Simulation summary

compound  case  method  remark  Arrhenius activation energy of molecular desorption (400 °C) [eV]  log10 of the rate constant of molecular desorption in s⁻¹ (250 °C)  log10 of the rate constant of molecular desorption in s⁻¹ (400 °C)  log10 of the rate constant of molecular desorption in s⁻¹ (550 °C)
a-Si$_{3}$N$_{4}$ slab terminated by NH$_{2}$ (4.3 nm⁻²) and NH (4.3 nm⁻²)  MoCl5 adsorbed on a full inhibitor layer of dichlorodimethylsilane (bound by SiMe2Cl2 + H* → SiC2H6Cl* + HCl; 2.6 per nm²), less one molecule per cell,, 1.16 nm² cell  transition-state theory on HSE06-D3(BJ)//r2SCAN+rVV10  not checked against measurements; one patch of a glass that a learned potential made; the slab has a lower form; with estimated vibrations  1.38  5.7  8.7  10.6